Computed values

r2SCAN+D3(BJ) gives InBi4Se7 (P-3m1) (-1% biaxial strain in the (0001) plane) (remark: doubtful: the average over energy may be far from the value at the Fermi level itself, and can even change the other way) a DOS near EF (about ±0.4 eV) of 0.232 states/eV per atom.
GAM predicts that Mo₄SnSTe₉ (#8) has a DOS near EF (about ±0.4 eV) of 0.368 states/eV per atom.
PBEsol gives W₃FeS₄ (#2) a DOS near EF (about ±0.4 eV) of 0.496 states/eV per atom, a spin polarization around the Fermi energy of -15.98 % and a largest on-site spin moment of 2.775 Bohr magnetons.
mBEEF gives TaNbMn (#74) (ferromagnetic order) a DOS near EF (about ±0.4 eV) of 0.827 states/eV per atom, a spin polarization around the Fermi energy of 18.40 % and a largest on-site spin moment of 1.667 Bohr magnetons.
r2SCAN predicts that Pd₁₂AuSn₃ (#123) (-2% [001] uniaxial strain) has a DOS near EF (about ±0.4 eV) of 0.660 states/eV per atom, a strain energy Es of 1.689 meV per atom and a uniaxial stress (+ tensile, − compressive) of -1.631 GPa.
r2SCAN gives MgGe₆ (#63) a DOS near EF (about ±0.4 eV) of 0.293 states/eV per atom.
PBEsol predicts that PtPd₂Ni₄ (#160) (NSP calculation) has a DOS near EF (about ±0.4 eV) of 2.167 states/eV per atom and an energy with respect to the ferromagnetically initialized state of 65.88 meV per Ni atom.
r2SCAN predicts that HfTiPt₉In (#139) (external pressure of 8 GPa) has a DOS near EF (about ±0.4 eV) of 0.374 states/eV per atom.
r2SCAN gives Ta₂WN₃ (#143) (under biaxial strain of -3% in the (0001) plane) a DOS near EF (about ±0.4 eV) of 0.382 states/eV per atom, a strain energy Es of 43.15 meV per atom and a half-trace of the in-plane stress tensor (compression negative) of -20.55 GPa.
PBEsol predicts that HfTaMn₂ (#65) has a DOS near EF (about ±0.4 eV) of 0.865 states/eV per atom, a spin polarization around the Fermi energy of -17.41 %, a largest on-site spin moment of 0.291 Bohr magnetons and an energy relative to the ordered P4/mmm structure of 5.650 meV per atom.
GFN1-xTB (tight binding) gives Ti2Pt3S4Se6 (P3m1) (at 2 GPa) a DOS near EF (about ±0.4 eV) of 0.944 states/eV per atom.
TASK predicts that ZrTaGaC (#164) (P3̄m1-type order, 0% pairs of dissimilar atoms) has a DOS near EF (about ±0.4 eV) of 0.312 states/eV per atom.